First-principles data

formula	system	theory	remark	intensity-weighted mean harmonic frequency [1/cm]
clean Si(111)-2×2 with adatoms	band of the bend of SiH bonded to four Si (2 modes per cell) at the reacting site after the step PH3(g) → PH2* + H* (at an adatom and the nearest rest atom (bare Si and bare Si)), supercell cross-section 1.5 nm²	GGA-PBEsol	the product may have lower forms	539